DFT results

[PET-OMat-S (machine-learned potential)] Pb2HgSn2S5 (R-3m): ΔHf = -0.38 eV per atom
[LDA] Mg3Sc2Ru (P4/mmm): ΔHf = -0.29 eV per atom
[PET-OMAD-S (machine-learned potential)] Sc3RhIn3Si2 (P-62m): ΔHf = -0.63 eV per atom
[optB88-vdW] BaF2 (P6_3/mmc): ΔHf = -4.23 eV per atom; vs measured: BaF2 (Fm-3m): formation enthalpy = -1207.1 kJ/mol (298 K)
[vdW-DF] MoO3 (R-3c) (remark: doubtful: it includes the strain energy of another functional's geometry): ΔHf = -2.08 eV per atom; vs measured: MoO3 (molybdite, Pnma): formation enthalpy = -745.2 kJ/mol (298.15 K)
[MS1] Si3C2Ge (Imm2) (remark: doubtful: it includes the strain energy of another functional's geometry): ΔHf = 0.15 eV per atom
[PET-OMAD-S (machine-learned potential)] InSbSe4 (C2/m): ΔHf = -0.25 eV per atom
[PBEsol] TiCu3 (P4/mmm): ΔHf = -0.02 eV per atom
[r2SCAN] MgPd5Se (P4/mmm): ΔHf = -0.44 eV per atom
[r2SCAN] CrCo8 (I4/mmm) (remark: doubtful: the cell isn't fully relaxed): ΔHf = 0.11 eV per atom
[r2SCAN] SrBa3S4 (R-3m): ΔHf = -2.45 eV per atom
[LDA] HfWS2Te2 (P3m1): ΔHf = -0.73 eV per atom